wurtzite zinc oxide (P63mc), Li–vacancy complex (Li_Zn–V_Zn), charge -1, spin 1, about C1 symmetry, nucleus: Zn with 4 O at 1.95 to 1.97 Å, 1.97 Å from the atom with the most spin, the lower in isotropic coupling's size of 2 such; HSE (remark: the isotropic part lacks core polarization); ⁶⁷Zn isotropic hyperfine interaction A_iso -10.2 MHz; ⁶⁷Zn dipolar hyperfine coupling T (A∥ = a_iso + 2T) 1.05 MHz